Calculated properties

[DFT (PBEsol)] HfAuAl (P6_3/mmc, hexagonal): formation energy from the elements = -0.57 eV/atom
[DFT (PBEsol)] CaAl2Se4 (I422): formation energy from the elements = -1.17 eV/atom